| compound | space group | theory | S_a (undoped, 900 K) [μV K⁻¹] | intrinsic Seebeck coefficient along the c axis at 900 K [μV K⁻¹] |
|---|---|---|---|---|
| O4PbTi | I4_1md | r2SCAN + spin-orbit coupling | -395 | -819 |